DFT results

According to PET-OMat-S (machine-learned potential), Hg6S3Se2Te (space group P31m) has a K0 of 43 GPa.

According to GFN1-xTB (tight binding), Ge5C3 (space group I-42m) has a K0 of 122 GPa.

At the PET-OMAD-S (machine-learned potential) level, ZrOsIrAl (space group F-43m) shows a K0 of 220 GPa.

At the HSE06 level, ScPdSn (space group F-43m) shows a K0 of 102 GPa.

According to PET-OMat-S (machine-learned potential), Sn4PbGeS2Te4 (space group Cm) has a K0 of 27 GPa.

At the MACE-MPA-0 (machine-learned potential) level, Y2MnV3Al4C2 (space group Fmmm) (remark: not the ground state) shows a K0 of 133 GPa.

At the PBEsol level, In2GaBAs4 (space group Pmm2) shows a K0 of 69 GPa.

According to PBEsol, PbMgSeTe (space group R3m) has a K0 of 52 GPa.